Simulation summary

Formula	Symmetry	Functional	Remark	Result	experimental value
Cu₂F₂SSr₂Te	P4mm	HSE06 hybrid DFT	-	high-frequency dielectric constant 5.10; refractive index (RI) 2.26; linear birefringence 0.347; sub-bandgap reflectance 0.149; electronic polarisability 20.7 Å³ per formula unit	-
NiO₉S₃	Cc	r²SCAN+U and HSE06	-	high-frequency dielectric constant 2.54; ε_ion 2.62; refractive index (RI) 1.59; linear birefringence 0.097; sub-bandgap reflectance 0.053; electronic polarisability 14.7 Å³ per formula unit	-
F₁₁LaZr₂	Ibam	r2SCAN meta-GGA	-	high-frequency dielectric constant 2.33; ε_ion 6.19; refractive index (RI) 1.53; linear birefringence 0.032; sub-bandgap reflectance 0.044; electronic polarisability 16.2 Å³ per formula unit	-
Cd(C₂H₆OS)₂(SCN)₂	P1̄	HSE06 hybrid DFT	-	high-frequency dielectric constant 2.79; refractive index (RI) 1.67; linear birefringence 0.204; sub-bandgap reflectance 0.063; electronic polarisability 28.7 Å³ per formula unit	-
Ba₂Hf₃O₈	C2/m	r2SCAN meta-GGA	-	high-frequency dielectric constant 3.63; ε_ion 12.0; refractive index (RI) 1.90; linear birefringence 0.122; sub-bandgap reflectance 0.097; electronic polarisability 23.8 Å³ per formula unit	-
BaIn₂O₄	P2₁/m	HSE06 hybrid DFT	-	high-frequency dielectric constant 3.73; refractive index (RI) 1.93; linear birefringence 0.045; sub-bandgap reflectance 0.101; electronic polarisability 12.5 Å³ per formula unit	-
FeMnO₆Y₂	P2₁/c	r²SCAN+U and HSE06	-	high-frequency dielectric constant 5.00; ε_ion 17.4; refractive index (RI) 2.24; linear birefringence 0.069; sub-bandgap reflectance 0.146; electronic polarisability 15.4 Å³ per formula unit	-
YInSe3	P3m1	HSE06 hybrid DFT	-	high-frequency dielectric constant 6.53; refractive index (RI) 2.55; linear birefringence 0.025; sub-bandgap reflectance 0.191; electronic polarisability 22.2 Å³ per formula unit	-
Cu2Zn3(SO4)2(OH)6·4H2O	P-1	r²SCAN and HSE06	-	high-frequency dielectric constant 2.58; refractive index (RI) 1.61; linear birefringence 0.045; sub-bandgap reflectance 0.054; electronic polarisability 29.5 Å³ per formula unit; highest longitudinal-optic (LO) polar mode frequency 3764 cm⁻¹	-
Na6MnO4	P63mc	HSE06 hybrid DFT	-	high-frequency dielectric constant 2.94; refractive index (RI) 1.72; linear birefringence 0.022; sub-bandgap reflectance 0.069; electronic polarisability 13.9 Å³ per formula unit	-
Co2SiO4	Imma	HSE06 hybrid DFT	-	high-frequency dielectric constant 3.73; refractive index (RI) 1.93; linear birefringence 0.033; sub-bandgap reflectance 0.101; electronic polarisability 7.87 Å³ per formula unit	refractive index 1.95 (beta (modified spinel), at 589 nm, greatest principal value)
Ga₇InN₈	Cm	r2SCAN meta-GGA	-	high-frequency dielectric constant 5.70; ε_ion 4.67; refractive index (RI) 2.39; linear birefringence 0.035; sub-bandgap reflectance 0.168; electronic polarisability 27.6 Å³ per formula unit	-
InKO₆Te₂	Pnma	HSE06 hybrid DFT	-	high-frequency dielectric constant 3.46; refractive index (RI) 1.86; linear birefringence 0.082; sub-bandgap reflectance 0.090; electronic polarisability 17.5 Å³ per formula unit	-
Li₂O₂Pd	Immm	r2SCAN meta-GGA	-	high-frequency dielectric constant 4.89; ε_ion 5.57; refractive index (RI) 2.21; linear birefringence 0.417; sub-bandgap reflectance 0.142; electronic polarisability 6.94 Å³ per formula unit	-
AsBaCaMgP	Cmc2₁	HSE06 hybrid DFT	-	high-frequency dielectric constant 7.59; refractive index (RI) 2.75; linear birefringence 0.020; sub-bandgap reflectance 0.218; electronic polarisability 22.3 Å³ per formula unit	-
MnO₅Sr₂Ti	Ima2	r²SCAN+U and HSE06	-	high-frequency dielectric constant 4.31; ε_ion 33.3; refractive index (RI) 2.08; linear birefringence 0.065; sub-bandgap reflectance 0.122; electronic polarisability 15.5 Å³ per formula unit	-
BaO₈Sr₂V₂	R3̄m	r2SCAN meta-GGA	has imaginary modes	high-frequency dielectric constant 3.64; refractive index (RI) 1.91; linear birefringence 0.001; sub-bandgap reflectance 0.097; electronic polarisability 21.1 Å³ per formula unit; highest longitudinal-optic (LO) polar mode frequency 928 cm⁻¹	-
Cl₆ErNa₃	P2₁/c	HSE06 hybrid DFT	-	high-frequency dielectric constant 2.65; refractive index (RI) 1.63; linear birefringence 0.008; sub-bandgap reflectance 0.057; electronic polarisability 20.3 Å³ per formula unit	-
indium tungstate	Pbcn	HSE06 hybrid DFT	-	high-frequency dielectric constant 2.72; refractive index (RI) 1.65; linear birefringence 0.022; sub-bandgap reflectance 0.060; electronic polarisability 27.7 Å³ per formula unit	-
Al₂Cu₂S₃Te	C2	r2SCAN meta-GGA	-	high-frequency dielectric constant 6.75; ε_ion 2.04; refractive index (RI) 2.60; linear birefringence 0.014; sub-bandgap reflectance 0.197; electronic polarisability 25.5 Å³ per formula unit	-
C₃Ca₂K₂O₉	R3	r2SCAN meta-GGA	-	high-frequency dielectric constant 2.50; ε_ion 5.12; refractive index (RI) 1.58; linear birefringence 0.018; sub-bandgap reflectance 0.051; electronic polarisability 16.8 Å³ per formula unit	-
La5V2O12	C2	PBEsol+U	-	high-frequency dielectric constant 5.02; ε_ion 17.5; refractive index (RI) 2.24; linear birefringence 0.195; sub-bandgap reflectance 0.147; electronic polarisability 38.2 Å³ per formula unit	-
Sr(IO₃)₂·H₂O	C2/c	HSE06 hybrid DFT	-	high-frequency dielectric constant 3.16; refractive index (RI) 1.78; linear birefringence 0.106; sub-bandgap reflectance 0.078; electronic polarisability 16.7 Å³ per formula unit	-
Cl₃Nd₃O₆U	P6₃/m	HSE06 hybrid DFT	-	high-frequency dielectric constant 4.40; refractive index (RI) 2.10; linear birefringence 0.044; sub-bandgap reflectance 0.125; electronic polarisability 27.0 Å³ per formula unit	-
Ba₇F₈In₂Se₆	C2/m	HSE06 hybrid DFT	-	high-frequency dielectric constant 4.25; refractive index (RI) 2.06; linear birefringence 0.126; sub-bandgap reflectance 0.120; electronic polarisability 69.3 Å³ per formula unit	-
K₂O₂Pd	Immm	r2SCAN meta-GGA	-	high-frequency dielectric constant 4.03; ε_ion 4.63; refractive index (RI) 2.01; linear birefringence 0.493; sub-bandgap reflectance 0.112; electronic polarisability 9.65 Å³ per formula unit	-
GeO₂₈S₈Sr₂	P2₁/c	r2SCAN meta-GGA	-	high-frequency dielectric constant 2.34; ε_ion 2.82; refractive index (RI) 1.53; linear birefringence 0.020; sub-bandgap reflectance 0.044; electronic polarisability 41.4 Å³ per formula unit	-
CsMnBr3	P63/mmc	r²SCAN+U+rVV10 and HSE06	-	high-frequency dielectric constant 3.25; ε_ion 4.14; refractive index (RI) 1.80; linear birefringence 0.050; sub-bandgap reflectance 0.082; electronic polarisability 16.3 Å³ per formula unit	-
Ca3BiO3Cl3	Pnma	r2SCAN meta-GGA	-	high-frequency dielectric constant 3.42; ε_ion 13.8; refractive index (RI) 1.85; linear birefringence 0.036; sub-bandgap reflectance 0.089; electronic polarisability 21.2 Å³ per formula unit	-
Al₅CuS₈ thiospinel	-	HSE06 hybrid DFT	-	high-frequency dielectric constant 5.87; refractive index (RI) 2.42; linear birefringence 0.000; sub-bandgap reflectance 0.173; electronic polarisability 36.5 Å³ per formula unit	-
AgBSe2	P-1	HSE06 hybrid DFT	-	high-frequency dielectric constant 5.40; refractive index (RI) 2.32; linear birefringence 0.432; sub-bandgap reflectance 0.159; electronic polarisability 13.6 Å³ per formula unit	-
LiMo2SbO8	C2/c	r2SCAN meta-GGA	-	high-frequency dielectric constant 4.95; ε_ion 12.5; refractive index (RI) 2.23; linear birefringence 0.158; sub-bandgap reflectance 0.144; electronic polarisability 19.9 Å³ per formula unit	-